Calculated properties

Within r2SCAN on HSE06 geometries, Si on Hf's site next to interstitial Li in monoclinic HfO2 [P21/c] (charge 0, spin 1/2, about C1 symmetry, nucleus: O with 1 Si at 1.67 Å and 2 Hf at 2.14 to 2.15 Å, 1.67 Å from the atom with the most spin) (remark: this charge is never the stable one; in a test radical the isotropic part was over 25% off the all-electron value) is found to have an isotropic hyperfine parameter a for ¹⁷O of -29.9 MHz and an anisotropic part b of the ¹⁷O hyperfine interaction (A∥ = a<sub>iso</sub> + 2b) of -8.73 MHz.